[RPBE] asymmetric Σ23 high-angle grain boundary of bcc Mo, (5 -14 3)/(-5 -13 6), 40.5°, hosting an O interstitial, site at rank 1 of 86 in descending stability according to a machine-learned interatomic potential, solute atoms per area 0.66 nm⁻² (remark: not checked against measurements): solute segregation energy with respect to the most stable solute site in bulk Mo (negative for attraction) = -2.33 eV